{"compound": "rhombohedral Hg₂Cd₃S₃Se₂", "space_group": "R3m, No. 160", "method": "PET-OMat-S (machine-learned potential)", "lowest Γ-point phonon frequency excluding acoustic modes (imaginary reported as negative) [cm⁻¹]": 22.07}